DFT results

When C on O's site next to interstitial H in bixbyite In2O3 [Ia-3] (charge +1, C1 symmetry, local vibrational mode: the 2nd highest of 6, a bend or wag of H across its bond to C) is calculated with HSE06 at r2SCAN's lattice, the harmonic vibrational wavenumber is 1254 cm⁻¹.
We ran BEEF-vdW on rescaled rev-vdW-DF2 geometries on Ta in place of one Rh atom 0.2 Å below the Al/Rh-terminated RhAl(110) surface (remark: the same calculation in rev-vdW-DF2 missed its lab check on pure metals) and found that its ΔE_sub (Ta from Ta(s), Rh to Rh(s)) is 2.99 eV and its solute segregation energy (zero at the corresponding site 4.3 Å deep, negative where this site is more stable) is -0.48 eV.
When an isolated Ir adatom on Mo(110) under 3% biaxial tensile strain is calculated with RPBE (remark: the same calculation in r2SCAN+rVV10 missed its lab check on metal adatoms), the energy of adsorption from the free atom (negative for stable adsorption) is -6.757 eV.
When the gas-phase ion-pair formation e⁻ + SnMe3(NH2) → SnMe3⁺ + NH2⁻ + e⁻ is calculated with r2SCAN-D4//ωB97X-D3(BJ) (remark: not checked against measurements), the thermodynamic threshold energy at 0 K is 8.94 eV.
We ran transition-state theory on r2SCAN+rVV10 on the etch step (*O)SiF3 + COF2(g) → *OCOF + SiF4(g) (COF2 breaking the last Si-O back bond; once the site has reacted with 2 HF) on α-cristobalite SiO2(101) with a surface F concentration of 4.9 × 10¹⁴ atoms/cm² (A_cell = 1.63 nm²) (remark: this method missed its lab check on barriers) and found that its common logarithm of the rate in s⁻¹ per empty site for crossing the barrier from the gas at 1 Torr and 25 °C is -27.4, its common logarithm of the rate in s⁻¹ per empty site for crossing the barrier from the gas at 1 Torr and 250 °C is -15.9, its common logarithm of the rate in s⁻¹ per empty site for crossing the barrier from the gas at 1 Torr and 600 °C is -9.6, its base-10 logarithm of the first-order rate constant in s⁻¹ for reaction of the adsorbed reactant at 25 °C is -23.0, its base-10 logarithm of the first-order rate constant in s⁻¹ for reaction of the adsorbed reactant at 250 °C is -8.9 and its base-10 logarithm of the first-order rate constant in s⁻¹ for reaction of the adsorbed reactant at 600 °C is -1.4.
When an O vacancy with added N (charge -1; 0.1 Å into the amorphous InGaZnO4 from the interface; nearest its centre are N at 0.0 Å, Al at 1.8 Å and Ga at 1.9 Å) in a stack of a-Al2O3 on a-InGaZnO4 is calculated with PBEsol on HSE06 geometries (remark: atoms' shifts narrowly missed their lab check; one small model of the interface; includes a wider rearrangement of the stack), the initial-state shift in the 2p binding energy of one aluminum atom caused by the defect centered 1.8 Å away is -0.47 eV, the initial-state shift in the 2p binding energy of one gallium atom caused by the defect centered 1.9 Å away is -0.34 eV, the initial-state shift in the 3d binding energy of one indium atom caused by the defect centered 2.1 Å away is -0.34 eV, the initial-state shift in the 2p binding energy of one aluminum atom caused by the defect centered 2.6 Å away is 0.37 eV, the initial-state shift in the 2p binding energy of one aluminum atom caused by the defect centered 2.7 Å away is 0.30 eV and the initial-state shift in the 1s binding energy of one oxygen atom caused by the defect centered 2.7 Å away is -0.28 eV.
We ran LAK on r2SCAN geometries on an O atom (of a hydroxyl; neighbours Ga at 1.89 Å (which has 4 O), Ga at 2.00 Å (5 O); H at 0.973 Å; 0.97 Å from the defect) at an O vacancy holding two H (charge +2; as one H on metal and a hydroxyl; the missing O was bonded to 4 Ga; nearest metals Ga at 1.8 Å, Ga at 2.0 Å, Ga at 2.2 Å, Ga at 2.2 Å and Ga at 3.3 Å) in indium gallium oxide (amorphous, 1 In per 2 Ga) (remark: such values missed their lab check; a learned potential made the glass) and found that its nuclear quadrupole coupling constant C_Q of ¹⁷O is 7.37 MHz and its asymmetry parameter η of the electric field gradient tensor is 0.70.
When the reaction O-H* + Ru(EtCp)2 → O-Ru(EtCp)* + EtCpH (Ru(EtCp)2 = bis(ethylcyclopentadienyl)ruthenium) at a full inhibitor layer of acetylacetone (enol) (bound by Hacac + OH* → C5H7O2* + H2O; 3.3 per nm²) on amorphous HfO2 with 6.7 OH per nm² (1.19 nm² cell, gas at 10 Pa) is calculated with transition-state theory on r2SCAN+rVV10 (remark: not checked against measurements; a surface atom is drawn up, over an unknown barrier; one patch of a glass that a learned potential made; with estimated vibrations), the Arrhenius-form activation energy for release of the gaseous product from the surface at 250 °C is 0.77 eV, the log10 of the prefactor of desorption of the gaseous product in s⁻¹ at 250 °C is 18.7 and the log10 k_des (k_des in s⁻¹) for the gaseous product at 250 °C is 11.3.